| crystal | symmetry | case | functional | remark | result |
|---|---|---|---|---|---|
| MoSi<sub>2</sub> | No. 139 | suspended (001)-oriented film, 0.78 nm in thickness,, 6 atomic planes, both surfaces ending in Si 1.29 Å above the adjacent Mo plane as cut, ordered F overlayer adsorbed on the upper surface at a coverage of 9.7 atoms nm⁻² | DFT-r2SCAN | - | optimized spacing between layers 1 and 2, counted from the top surface 1.288 Å; optimized spacing between layers 2 and 3, counted from the top surface 1.285 Å; optimized spacing between layers 3 and 4, counted from the top surface 1.276 Å |
| RhAl | No. 221 | suspended (110)-oriented film, 0.42 nm in thickness,, number of atomic layers N = 2 | DFT-r2SCAN | - | optimized spacing between layers 1 and 2, counted from the top surface 2.048 Å |
| NiSi | No. 62 | suspended (010)-oriented film, 1.84 nm in thickness,, slab of 11 atomic layers, ordered N adlayer (3.5 atoms/nm²) on the top surface | DFT-r2SCAN | - | optimized spacing between layers 1 and 2, counted from the top surface 1.630 Å; optimized spacing between layers 2 and 3, counted from the top surface 1.663 Å; optimized spacing between layers 3 and 4, counted from the top surface 1.666 Å |
| NiSi<sub>2</sub> | No. 225 | suspended (111)-oriented film, 1.24 nm in thickness,, 12 atomic planes, both surfaces ending in Si 0.78 Å above the adjacent Ni plane as cut, ordered O overlayer adsorbed on the upper surface at a coverage of 8 atoms nm⁻² | DFT-r2SCAN | - | optimized spacing between layers 1 and 2, counted from the top surface 0.762 Å; optimized spacing between layers 2 and 3, counted from the top surface 0.814 Å; optimized spacing between layers 3 and 4, counted from the top surface 1.506 Å |
| TiN | Fm-3m | free-standing 2.33 nm thick (100) film, 11 atomic layers | DFT-r2SCAN | - | optimized spacing between layers 1 and 2, counted from the top surface 2.091 Å; optimized spacing between layers 2 and 3, counted from the top surface 2.116 Å; optimized spacing between layers 3 and 4, counted from the top surface 2.124 Å |
| Nb | No. 229 | suspended (111)-oriented film, 0.48 nm in thickness,, number of atomic layers N = 5 | DFT-r2SCAN | - | optimized spacing between layers 1 and 2, counted from the top surface 0.816 Å; optimized spacing between layers 2 and 3, counted from the top surface 0.853 Å; optimized spacing between layers 3 and 4, counted from the top surface 0.853 Å |
| RuAl | No. 221 | suspended (100)-oriented film, 0.75 nm in thickness,, 5 atomic layers, Al-terminated on both sides, ordered H adlayer of 5.6 atoms/nm² on the top surface | DFT-r2SCAN | - | optimized spacing between layers 1 and 2, counted from the top surface 1.384 Å; optimized spacing between layers 2 and 3, counted from the top surface 1.509 Å; optimized spacing between layers 3 and 4, counted from the top surface 1.576 Å |
| Ir | No. 225 | suspended (111)-oriented film, 1.11 nm in thickness,, slab of 5 atomic layers, ordered N adlayer (7.8 atoms/nm²) on the top surface | DFT-r2SCAN | the adsorbed layer is unstable against desorbing as molecules | optimized spacing between layers 1 and 2, counted from the top surface 2.292 Å; optimized spacing between layers 2 and 3, counted from the top surface 2.207 Å; optimized spacing between layers 3 and 4, counted from the top surface 2.222 Å |